ωB97M-V//ωB97X-D3(BJ) gives gaseous Cr(acac)3 (name: tris(acetylacetonato)chromium) (remark: a ground state's spin is unsure) a Cr 3d share of the extra electron's orbital in the relaxed anion of 72 %, a O 2p share of the extra electron's orbital in the relaxed anion of 16 %, a C 2p share of the extra electron's orbital in the relaxed anion of 4 % and a root-mean-square radius of the extra electron's orbital in the relaxed anion of 1.5 Å. PBE0-D3(BJ)/SMD//B3LYP-D4 with no outer waters gives the aqueous conversion of [Ge(C6H4O2)(OH)2(H2O)] (trigonal bipyramidal, singlet, ligand bound by 2 phenolic O) to [Ge(C6H5O2)(OH)3] (tetrahedral, singlet, ligand bound by 1 phenolic O, protonated at phenolic O) (balanced by liquid water; ligand, in any protonation state: catecholate) (remark: not checked against measurements) a standard Gibbs energy change at 25 °C of 7.1 kJ/mol. harmonic transition-state theory on RPBE//rev-vdW-DF2 gives the reaction CNH* → NH* + C* on Co(0001) a log10 of the forward rate constant in s⁻¹ (200 °C) of -4.9, a log10 of the forward rate constant in s⁻¹ (300 °C) of -2.0, a log10 of the forward rate constant in s⁻¹ (400 °C) of 0.0 and a log10 of the backward rate constant in s⁻¹ (300 °C, per site at unit coverages) of 1.2. HSE06 on r²SCAN geometries predicts that an In atom (bonded to 5 O; to 6 O without the defect; 2.17 Å from the defect) at an O vacancy (charge 0; the missing O was bonded to 1 In and 3 Zn; nearest metals Zn at 1.7 Å, Zn at 1.8 Å, Zn at 2.1 Å, In at 2.2 Å and Zn at 2.9 Å) in non-crystalline In-Zn oxide of metal composition In:Zn = 1:5 (remark: such values missed their lab check, which had only other elements; a learned potential made the glass; it may ionize in a larger cell; the sign means little, as η is near 1) has a quadrupole coupling C_Q of ¹¹⁵In of -141 MHz. r²SCAN gives an O atom (bonded to 1 In and 2 Ga; 3.28 Å from the defect) at an O vacancy holding one H (charge +1; as H on metal; the missing O was bonded to 1 In, 1 Ga and 1 Zn; nearest metals In at 2.1 Å, Zn at 2.4 Å, Ga at 3.3 Å, In at 3.5 Å and Zn at 3.7 Å) in a-InGaZnO4 at a low density of 5.24 g/cm³ (remark: not checked against measurements; a learned potential made the glass; includes a lasting rearrangement of the glass; without the cell's charged background, about 0.2 eV higher per unit of positive charge; with the core hole its sign may differ) an initial-state O 1s binding-energy shift (relative to its element's mean in the defect-free film) of 1.10 eV and an initial-state O 1s binding-energy shift (relative to the same atom without the defect) of 0.26 eV. HSE predicts that free-standing 2H-MoS2 monolayer with Re at the S site (remark: such sites, shapes and spins missed their lab check) has a distance from the Re atom to its nearest neighbour, Mo (charge -1) of 2.62 Å and a Bader charge of the Re atom (charge -1) of 0.25 e. r²SCAN+rVV10 predicts that the reaction HfCl4 → HfCl3* + Cl* at a full inhibitor layer of pyridine (bound by pyridine → pyridine*; 2.5 per nm²), less one molecule per cell, on clean (0001) surface of ruthenium (lateral cell area: 1.57 nm²) (remark: an unconfirmed saddle; the inhibitors move aside, over an unknown barrier) has a Bader charge of the reacting Hf atom at the transition state of 2.21 e and a Bader charge of the reacting Cl atom at the transition state of -0.59 e. rev-vdW-DF2 predicts that the reaction Ru(chd)(CO)3* → Ru(chd)(CO)2* + CO* on Ru/Si-terminated CsCl-type RuSi(110) (chd: 1,3-cyclohexadiene) (remark: this method missed its lab check; DFT didn't follow the whole path; the saddle is mainly another motion than the bond's breaking) has an activation barrier from the adsorbed reactant of 0.20 eV and an energy of the transition state relative to the gas-phase reactant of -0.43 eV. r²SCAN gives the B20 CoSi(001) / about 10 Å of melt-quenched TaN / B20 CoSi(001) junction (ensemble mean of 3 small samples, stack listed upward from the bottom, close-packed rows parallel) (remark: this method missed its lab check; a learned potential made the glass) a rigid work of separation (at the weakest rigid cut) of 4.06 J/m² and a relaxed work of separation (at the weakest rigid cut) of 3.31 J/m². HISS predicts that N occupying the oxygen site in amorphous 3:2:1 In-Ga-Zn oxide (site-averaged value) (remark: a learned potential made the glass; not checked against measurements, and a related check on crystals missed; a single hole may be bound too weakly) has an effective correlation energy U of 0.30 eV. TASK on r²SCAN+rVV10 geometries gives a shorted capacitor of polar (Pca21) Hf0.5Zr0.5O2 (001) on W(110) and under Mo(110) (8 cation planes thick, ordered alloy, bcc W and bcc Mo strained to fit the film, abrupt single-domain model, polarization counted from cubic fluorite, at the top electrode) (remark: the same calculation in r2SCAN+rVV10 missed its lab check; sensitive to the k-mesh; includes any change in the interface's bonding) a change in the electron barrier on polarization switching (pointing away from the electrode minus toward it) of 0.26 eV. GGA-PBEsol gives random vacancies on the Si sublattice of CaSi in Cmcm (concentration 12% on the silicon sublattice, 6.2 per 100 sites overall) a density of 2.32 g/cm³ and a volume change from the perfect crystal with as many sites (uncertain by 0.5 points or more) of 0.4 %. r²SCAN+rVV10//rev-vdW-DF2 predicts that the loss of one N atom from adsorbed NBN to the Rh(211) surface, leaving BN* and N* (remark: not checked against measurements; the slab's lower magnetic state isn't used) has a reaction energy (each species adsorbed separately) of -0.63 eV. HSE gives Nb-doped m-ZrO2 (space group P21/c), 12.5% Nb and 3.12% charge-compensating vacancies on the cation sites (stress-free, Zr27Nb4O64 SQS supercell, one configuration) a mean static permittivity (at fixed strain) of 20.7, a lowest principal static permittivity (at fixed strain) of 17.2, a middle principal static permittivity (at fixed strain) of 21.3 and a highest principal static permittivity (at fixed strain) of 23.7. HSE06 on r²SCAN geometries gives an In atom (bonded to 6 O; 3.43 Å from the defect) at interstitial H (charge -1; as H on metal; nearest metals Zn at 1.7 Å, In at 2.0 Å, In at 2.6 Å, Zn at 3.0 Å and Ga at 3.1 Å) in amorphous In-Ga-Zn oxide (In:Ga:Zn = 1:2:1) (remark: such values missed their lab check, which had only other elements; a learned potential made the glass; usually not the lowest form at this charge) a quadrupole coupling C_Q of ¹¹⁵In of -283 MHz. PBE0-D3(BJ)//ωB97X-D3(BJ) gives the Cl⁻ + NO⁺ ion-pair channel of gas-phase ClNO under electron impact (remark: not checked against measurements) a thermochemical threshold energy at 0 K of 7.72 eV.